Li2CdSiO4 (Pmn2_1, No. 31) by r2SCAN meta-GGA => highest polar longitudinal frequency 988 cm-1
CrPSe3S (C2/m), at 600 K by r2SCAN+rVV10 => frequency below which heat is carried in 100 nm grains (50%) 41 cm-1, frequency below which heat is carried in 100 nm grains (90%) 131 cm-1
iron mononitride (F-43m, No. 216), at a temperature of 600 K by r2SCAN meta-GGA (remark: These force constants put the top of the spectrum at 581 cm⁻¹, where frozen waves give 616, so the fit is doubtful) => median free path (heat carriers) 150 nm, median speed (heat carriers) 3.6 km/s, median lifetime (heat carriers) 41 ps
SrSi6N8 (Imm2, No. 44) by r2SCAN meta-GGA => largest longitudinal e 1.24 C/m², largest longitudinal d 4.0 pC/N, largest shear d 6.4 pC/N, size of hydrostatic d 4.4 pC/N, largest longitudinal g 33.3 mV m/N, largest thickness coupling k2 3.7 %